| Compound | Case | Functional | Remark | Quadrupole coupling C_Q of ¹⁷O [MHz] |
|---|---|---|---|---|
| InGaZnO4 (amorphous, quench rate = 3 K/ps) | O atom (bonded to 2 Ga and 2 Zn; 2.86 Å from the defect) at an O vacancy (charge 0; the missing O was bonded to 2 Ga and 1 Zn; nearest metals Zn at 1.4 Å, Ga at 1.6 Å, Ga at 2.6 Å, Ga at 3.2 Å and Zn at 3.5 Å) | LAK on r²SCAN geometries | such values missed their lab check; a learned potential made the glass | 3.74 |